Calculated properties

At the r2SCAN level, Fe impurity in MoP (No. 187) (Δμ_i ≤ 0 and vacancy E_f ≥ 0 as the only bounds on the rich limits, no limits from other compounds) (remark: not checked against measurements) shows an equilibrium activation energy of diffusion as an interstitial, from its most stable site (Mo-rich) of 3.69 eV and an equilibrium activation energy of diffusion as an interstitial, from its most stable site (P-rich) of 5.10 eV.

According to PBEsol on r²SCAN geometries, Zr migration by the vacancy mechanism in NbAl3 (I4/mmm) (on Al's site, paired with a vacancy of Al) (remark: not checked against measurements) has a solute-vacancy binding energy (positive if they attract) of 0.15 eV.

According to harmonic transition-state theory on rev-vdW-DF2, the 2,3-dimethylbutadiene (dmbd) ligand-loss step Ru(dmbd)(CO)3* → Ru(CO)3* + dmbd* on Ru(0001) precovered with 7.5 CO per nm² (1.59 nm² cell, dmbd: 2,3-dimethylbutadiene) (remark: this method missed its lab check on clean surfaces' barriers; DFT didn't follow the whole path; an earlier saddle may be higher; may be too fast, as any rise to the separated fragments isn't counted) has a log10 of the forward rate constant in s⁻¹ (200 °C) of -10.9, a log10 of the forward rate constant in s⁻¹ (300 °C) of -6.9, a log10 of the forward rate constant in s⁻¹ (400 °C) of -4.1 and a log10 of the reaction probability per collision from the gas (300 °C, if the layer doesn't block it) of -0.1.

At the r²SCAN+rVV10 level, a ferroelectric Pca2_1 Hf0.5Zr0.5O2(001) film sandwiched between Ta-terminated TaN(111) electrodes under short-circuit conditions (8 cation planes thick, ordered alloy, rock-salt TaN strained to fit the film, abrupt single-domain model, polarization counted from cubic fluorite, with 1 O removed for each outermost cation at its top interface, polarized away from the top interface) (remark: not checked against measurements; an electrode reconstructed in the reference capacitor; includes any change in the interface's reconstruction) shows an energy change from the stoichiometric interface (relative to O2 at 0 K, uncorrected) of 5.16 eV per O removed.

At the optB86b-vdW on r²SCAN geometries level, vacancy-mediated hafnium diffusion in RuTi (No. 221) (from Hf_Ru plus V_Ru, ground-state pair has Hf moved to the Ti sublattice, rich-limit chemical potentials from the elements or vanishing vacancy formation energy, competing compounds neglected) (remark: the same calculation in r2SCAN missed its lab check; a structure wasn't relaxed in its final electronic state; may not be converged with the cell's size; an upper bound; diffusion in real samples may be far faster) shows an activation energy of diffusion with equilibrium vacancies (Ru-rich) of 6.30 eV and an activation energy of diffusion with equilibrium vacancies (Ti-rich) of 4.77 eV.

At the BEEF-vdW on rev-vdW-DF2 geometries level, an ordered monolayer of the thiol C10H5F17S (R-SH → RS* + ½ H2, R = 1H,1H,2H,2H-perfluorodecyl) on clean Pt(111) single-crystal surface (surface density 3 molecules per nm², 1 in each cell) (remark: this kind of calculation missed its lab check; such changes were mostly too negative) shows a change in work function on coating of -0.15 eV.

At the harmonic transition-state theory on RPBE//rev-vdW-DF2 level, RhCl(CO)2* → RhCl(CO)* + CO* on Rh(211) precovered with 3.7 Si atoms/nm² (1.07 nm² of surface per periodic cell) (remark: a bond is so stretched that an adsorbate may be little more than its pieces; a ligand is bound by another atom than usual; an adsorbed state may be short-lived; it may split as it lands; may be too fast, as any rise to the separated fragments isn't counted) shows a log10 of the forward rate constant in s⁻¹ (200 °C) of 12.7, a log10 of the forward rate constant in s⁻¹ (300 °C) of 12.7 and a log10 of the forward rate constant in s⁻¹ (400 °C) of 12.6.

According to r²SCAN+rVV10, Ti(OiPr)4 adsorbed on hydroxylated wurtzite ZnO(0001), with 5.6 bridging OH per nm² (molecularly adsorbed at 0.69 per nm²) (remark: partly dissociated, with a bond stretched by over 18%; the slab has an unscreened polarization field; a bond of the surface opens) has a deformation energy of the surface of 3.12 eV, a deformation energy of the adsorbate of 3.06 eV, an interaction energy of the deformed adsorbate and surface of -8.90 eV and a nonlocal dispersion term of the adsorption energy of -1.08 eV.

According to binary-encounter-Bethe (BEB) theory on G0W0 levels//ωB97X-D3(BJ), gaseous Ta(NEt2) (name: (diethylamido)tantalum) (remark: not checked against measurements) has a total electron-impact ionization cross section at 50 eV of 21.7 Å², a total electron-impact ionization cross section at 70 eV of 22.1 Å², a total electron-impact ionization cross section at 100 eV of 20.9 Å², a total electron-impact ionization cross section at 200 eV of 16.0 Å², a total electron-impact ionization cross section at 500 eV of 9.21 Å² and a total electron-impact ionization cross section at 1000 eV of 5.54 Å².

According to LAK on r²SCAN geometries, an O atom (bonded to 2 Ga and 1 Zn at 1.84 to 2.00 Å) in amorphous oxide of Ga and Zn in the atomic ratio 1:1 (pristine, quenched model 5) (remark: such values missed their lab check; a learned potential made the glass) has a quadrupole coupling C_Q of ¹⁷O of 4.01 MHz.

According to HSE06 ΔSCF on r²SCAN+rVV10 geometries, a C atom (in a molecule with no bond to the surface; bonded to 3 H and C; one of 6 alike) of intact adsorbed SiH2(NHtBu)2 on β-Si3N4 (0001) with surface densities of 6.0 nm⁻² for NH2 and 6.0 nm⁻² for NH (adsorbate coverage of 0.67 per nm²) (remark: its lab check passed, but had no case like this) has a core-level C 1s binding energy (from the vacuum level of the adsorbate-free surface, calibrated to one measured line) of 288.99 eV.

At the ωB97M-V/SMD//B3LYP-D4 level, the aqueous cleavage of the Si-N bond of Si(NH2)3-NH2 (a cluster model of silicon nitride) by F⁻ (1 further explicit water, etchant at 1 mol/L, associative path) (remark: this method missed its lab check; the change with temperature is unreliable; with so few waters the barrier may be far off; ωB97M-V's Si-N barriers are far below those from measured etch rates) shows a Gibbs energy barrier at 80 °C (largest rise from the reactants or any minimum reached first) of 61.3 kJ/mol and a log10 of the Eyring rate per bond in s⁻¹ (80 °C, 1 mol/L of etchant) of 3.8.

At the LAK on r²SCAN geometries level, a Ga atom (neighbours O at 1.83, 1.86, 1.90 and 1.93 Å; nearest metal Ga at 2.95 Å; 3.47 Å from the defect) at interstitial H (charge +1; as a hydroxyl; nearest metals Ga at 2.4 Å, Ga at 2.5 Å, Ga at 2.9 Å, Ga at 3.1 Å and Zn at 3.3 Å) in amorphous Ga-Zn oxide (Ga:Zn = 5:1) (remark: such values missed their lab check; a learned potential made the glass) shows a quadrupole coupling C_Q of ⁷¹Ga of -32.0 MHz and a field-gradient asymmetry η of 0.86.

At the TASK level, interstitial O near the monoclinic ZrO2(001)/amorphous SiO2 interface (depth of 4.1 Å in amorphous SiO2 from interface 1, 2 Si neighbor(s) in charge state 0, 2 Si neighbor(s) in charge state -2) (remark: one site in one model; includes a wider rearrangement of the stack; the defect moves or rebonds away from this site; not converged with the cell's size; its depth differs with its charge; the same calculation in HSE06 missed its lab check) shows an effective correlation energy U (charge -1) of -1.00 eV.

At the r²SCAN with semicore states level, an O atom (bonded to 3 In and 1 Zn at 2.08 to 2.22 Å) in amorphous indium gallium zinc oxide with an atomic ratio of In:Ga:Zn = 10:1:1 (pristine, quenched model 5) (remark: such values missed their lab check; a learned potential made the glass) shows a quadrupole coupling C_Q of ¹⁷O of -4.29 MHz.

At the binary-encounter-Bethe (BEB) theory on G0W0 levels//ωB97X-D3(BJ) level, gaseous GaMe2(CH2tBu) (name: dimethyl(neopentyl)gallium) (remark: not checked against measurements) shows a total electron-impact ionization cross section at 10 eV of 0.147 Å², a total electron-impact ionization cross section at 12 eV of 0.817 Å², a total electron-impact ionization cross section at 15 eV of 3.32 Å², a total electron-impact ionization cross section at 20 eV of 9.11 Å², a total electron-impact ionization cross section at 30 eV of 17.2 Å² and a total electron-impact ionization cross section at 50 eV of 23.6 Å².